DFT results

| Crystal | Space group | Theory | Lowest q = 0 optical phonon frequency ν$_{opt}$ (minus sign if imaginary) [1/cm] |
|---|---|---|---|
| trigonal PtSnS$_2$Te$_2$ | P3m1 | optPBE-vdW | 22.32 |